RePtTi2 in P4/mmm, no. 123; MS-PBEl; density of states within about 0.2 eV of the Fermi level: 0.575 states/eV per atom; mean Fermi velocity: 3.978 10⁵ m/s
GaCu2Si in P4/mmm, no. 123, on the lattice of Ni2GaSi; PBEsol; density of states within about 0.2 eV of the Fermi level: 0.368 states/eV per atom; Drude plasma energy (mean over directions): 9.525 eV; Drude plasma energy (in the basal plane): 9.111 eV; Drude plasma energy (along c): 10.30 eV; resistivity times mean free path, ρλ (mean over directions): 5.744 10⁻¹⁶ Ω m²; resistivity times mean free path, ρλ (in the basal plane): 6.141 10⁻¹⁶ Ω m²
AlNi4La in Cmmm, no. 65; HSE06; density of states within about 0.2 eV of the Fermi level: 0.261 states/eV per atom
cobalt disilicide (CoSi2) in I4/mcm, no. 140; PBEsol; density of states within about 0.2 eV of the Fermi level: 0.350 states/eV per atom